{"formula": "V6Ir6Be2Ge5", "sg": "P3m1", "case": "no spin", "xc": "r²SCAN", "formation enthalpy [eV/atom]": -0.51}